tetragonal BST 50/50 (BaSrTi$_2$O$_6$) (space group I4mm, tetragonal) by WC (remark: doubtful: it includes the strain energy of another functional's geometry) -> ΔH$_{mix}$ relative to BaTiO$_3$ (P4mm) and SrTiO$_3$ (P4mm) 8.425 meV/atom